Calculated properties

## InGa2AlO6 (R3)
SevenNet-0 (machine-learned potential) results
V/N: 10.4 Å^3/atom

## Si₄C₃Ge (No. 6), +1% equibiaxial strain in (001)
PET-MAD-S 1.6 (machine-learned potential) results
V/N: 12.7 Å^3/atom

## Li6CSe (R-3m)
SevenNet-l3i5 (machine-learned potential) results
V/N: 11.8 Å^3/atom

## ZrTi2N3 (P-3m1), +1.5% biaxial strain in the (10-10) plane
PET-OMat-S (machine-learned potential) results
V/N: 10.7 Å^3/atom

## MgGeN₂ (No. 156), external pressure of 8 GPa
PET-OMat-S (machine-learned potential) results
V/N: 11.7 Å^3/atom

## ordered In₀.₂₅Ga₀.₇₅N (No. 38), -1% equibiaxial strain in (010)
GFN1-xTB (tight binding) results
V/N: 13.7 Å^3/atom

## ordered W₀.₅Mo₀.₅N (No. 12)
PBEsol results
V/N: 9.9 Å^3/atom

## SnWO₅ (No. 31)
PET-OMat-S (machine-learned potential) results
remark: doubtful
V/N: 14.6 Å^3/atom